First-principles data

r²SCAN run on Li2 Na1 S3 (Amm2, No. 38) (remark: doubtful: it includes the strain energy of another functional's geometry) finished: energy of mixing from NaS and LiS in the P-62m structure = 33.95 meV/atom
r²SCAN run on LiZn3 (P63/mmc), Ag substituting for Zn, 16.7% Ag finished: lattice constant a = 5.480 Å, lattice constant c = 4.382 Å, mean distance from the doped site to its 12 nearest neighbours = 2.730 Å, change in volume per atom = 3.509 %